DFT results

We ran DD-PBE0 on HSE06 geometries on chromium substituting for silicon (Cr_Si) in α-quartz silicon dioxide in P3221, trigonal (charge +1, spin 1/2, about C2 symmetry, nucleus: O with 2 Si at 1.60 to 1.62 Å, 3.98 Å from the atom with the most spin, mean of 2 alike) and found that its isotropic part of the ¹⁷O hyperfine tensor is -0.28 MHz, its axial component of the ¹⁷O hyperfine tensor, (A∥ − A_iso)/2 is 0.28 MHz, its ¹⁷O quadrupolar coupling constant CQ is -5.47 MHz and its Voronoi atomic spin population ρ is -0.001 electrons.
We ran DD-PBE0 on HSE06 geometries on titanium substituting for zirconium (Ti_Zr) in monoclinic zirconium oxide (charge +2, spin 1, about C1 symmetry, nucleus: O with 3 Zr at 2.06 to 2.14 Å, 4.99 Å from the atom with the most spin) (remark: a lower, rearranged state exists) and found that its isotropic part of the ¹⁷O hyperfine tensor is -2.78 MHz, its axial component of the ¹⁷O hyperfine tensor, (A∥ − A_iso)/2 is -3.62 MHz and its Voronoi atomic spin population ρ is 0.041 electrons.
When Co on Hf's site in monoclinic HfO2 in P21/c (charge 0, spin 5/2, about C1 symmetry, nucleus: O with 1 Co at 2.11 Å and 3 Hf at 2.14 to 2.26 Å, 2.11 Å from the atom with the most spin) is calculated with HSE (remark: a lower, rearranged state exists), the isotropic part of the ¹⁷O hyperfine tensor is -8.68 MHz, the axial component of the ¹⁷O hyperfine tensor, (A∥ − A_iso)/2 is -3.27 MHz, the ¹⁷O quadrupolar coupling constant CQ is -1.54 MHz, the EFG asymmetry parameter η is 0.45, the Voronoi atomic spin population ρ is 0.109 electrons and the net s-electron spin within the atom's projector augmented-wave sphere is 0.006 electrons.
When platinum substituting for zinc (Pt_Zn) in wurtzite zinc(II) oxide in P63mc, hexagonal (charge +2, spin 1, about C3v symmetry, nucleus: O with 4 Zn at 1.94 to 1.98 Å, 4.97 Å from the atom with the most spin, mean of 6 alike) is calculated with HSE (remark: the ground state is unsure), the isotropic part of the ¹⁷O hyperfine tensor is -1.46 MHz, the axial component of the ¹⁷O hyperfine tensor, (A∥ − A_iso)/2 is -0.82 MHz, the ¹⁷O quadrupolar coupling constant CQ is -0.38 MHz, the EFG asymmetry parameter η is 0.27, the Voronoi atomic spin population ρ is 0.009 electrons and the p-projected spin magnetization within the atom's PAW sphere is 0.008 electrons.
We ran DD-PBE0 on HSE06 geometries on a defect pair of a zinc-on-gallium antisite and a zinc-on-gallium antisite (Zn_Ga–Zn_Ga) in indium gallium zinc oxide (InGaZnO4) in P2/m, monoclinic (Ga and Zn ordered in rows, charge 0, spin 1, about C2h symmetry, nucleus: O with 3 Zn at 2.01 to 2.04 Å, with the most spin, mean of 2 alike) and found that its isotropic part of the ¹⁷O hyperfine tensor is -26.4 MHz, its axial component of the ¹⁷O hyperfine tensor, (A∥ − A_iso)/2 is -60.2 MHz, its ¹⁷O quadrupolar coupling constant CQ is -13.3 MHz and its Voronoi atomic spin population ρ is 0.824 electrons.
We ran r2SCAN on HSE06 geometries on phosphorus substituting for aluminum (P_Al) in sapphire (aluminium oxide) (charge +1, spin 1/2, about C3 symmetry, nucleus: O with 4 Al at 1.85 to 2.00 Å, 4.15 Å from the atom with the most spin, mean of 3 alike) (remark: this charge is never the stable one; in a test radical the isotropic part was over 25% off the all-electron value) and found that its isotropic part of the ¹⁷O hyperfine tensor is -4.31 MHz and its axial component of the ¹⁷O hyperfine tensor, (A∥ − A_iso)/2 is -0.60 MHz.
We ran DD-PBE0 on HSE06 geometries on gallium substituting for titanium (Ga_Ti) in rutile titania in P42/mnm, tetragonal (charge +1, spin 1, about Cs symmetry, nucleus: O with 3 Ti at 1.92 to 2.09 Å, 2.71 Å from the atom with the most spin, mean of 2 alike) and found that its isotropic part of the ¹⁷O hyperfine tensor is -5.98 MHz, its axial component of the ¹⁷O hyperfine tensor, (A∥ − A_iso)/2 is 3.42 MHz, its ¹⁷O quadrupolar coupling constant CQ is -1.68 MHz and its Voronoi atomic spin population ρ is 0.076 electrons.
We ran r2SCAN on HSE06 geometries on aluminum substituting for hafnium (Al_Hf) in hafnium zirconate (HfZrO4) in Pc, monoclinic (polar orthorhombic phase, Hf and Zr in alternate (001) planes, charge 0, spin 1/2, about C1 symmetry, nucleus: O with 2 Hf at 2.01 to 2.23 Å and 1 Zr at 2.17 Å, 2.67 Å from the atom with the most spin) (remark: a lower, rearranged state exists; in a test radical the isotropic part was over 25% off the all-electron value) and found that its isotropic part of the ¹⁷O hyperfine tensor is -14.6 MHz and its axial component of the ¹⁷O hyperfine tensor, (A∥ − A_iso)/2 is -12.1 MHz.